DFT results

We ran ωB97M-V//ωB97X-D3(BJ) on gaseous SiMe(OMe) (name: methoxo(methyl)silicon) and found that its ground-state multiplicity is 1.
We ran ωB97M-V//ωB97X-D3(BJ) on gaseous NbH⁺ (cation of: niobium monohydride) and found that its ground-state multiplicity is 4.
We ran ωB97M-V//ωB97X-D3(BJ) on gaseous CF3CO⁻ (anion of: trifluoroacetyl radical) and found that its ground-state multiplicity is 1.
We ran ωB97M-V//PBE0-D3(BJ) on gaseous Ir(thd)(CO)2 (thd: 2,2,6,6-tetramethyl-3,5-heptanedionato) and found that its spin multiplicity of the ground state is 1.